Computed values

We ran r2SCAN for the defects, against the other code's G0W0 band edges on TiSn9O20 (titanium tin oxide) (space group #12) and found that its p-type Fermi-level pinning energy relative to the G₀W₀ valence band maximum is 1.26 eV and its depth of the n-type pinning level below the G₀W₀ quasiparticle CBM is -1.60 eV.
When intermetallic Zr6RuBi2 (space group #189) is calculated with r²SCAN, the V/N is 23 Å³/atom.
We ran r²SCAN on Fe3Al2Ge (space group P-3m1) and found that its formation energy from the elements is -0.1 eV per atom.
We ran HSE06 on a neutral O-site vacancy in HgMoO4 (mercury molybdenum oxide) (space group #15) and found that its vacancy-induced change in total magnetic moment is 0.00 Bohr magnetons.